DFT results

- tetragonal Pd₅Sn₇ (I4mm), neutral interstitial oxygen (Oᵢ), 36-atom supercell, Sn-rich conditions: MACE-MPA-0 (machine-learned potential) E_form -1.2 eV
- HfCrCo (Amm2), neutral Hf vacancy (next to 5 Co, 7 Cr and 4 Hf), 36-atom cell, from the pure elements: HSE06 (remark: doubtful: it includes the strain energy of another functional's geometry) E_form 3.4 eV